hafnium aluminum germanide Hf4AlGe in I422 by DFT-PBEsol -> computed band gap 0.00 eV
potassium manganese phosphide KMnP in P4/nmm, (100)-oriented surface, 7.6 Å thick film by MACE-MPA-0 (machine-learned potential) (remark: not the ground state) -> surface energy 0.60 J/m2
Hg4ZnS5 in R3m by optB88-vdW (remark: doubtful: it includes the strain energy of another functional's geometry) -> formation energy -0.50 eV/atom
In5As3Sb2 in I-4m2, (100)-oriented surface, 4.4 Å thick film by DFT-PBEsol -> electron affinity 3.83 eV